DFT results

We ran r2SCAN+U on monoclinic Ca2MnRuO6 (#14) and found that its saturation magnetization is 0.10 T and its spin polarisation at the Fermi level is 100 %.
We ran r2SCAN meta-GGA on tetragonal YNbSi (#129) and found that its saturation magnetization is 0.13 T and its spin polarisation at the Fermi level is 31 %.
We ran r2SCAN meta-GGA on monoclinic Zr2CoNi6 (#12) and found that its saturation magnetization is 0.23 T and its spin polarisation at the Fermi level is -28 %.
When cubic Fe2Pd (#227) is calculated with r2SCAN meta-GGA, the saturation magnetization is 1.77 T and the spin polarisation at the Fermi level is -53 %.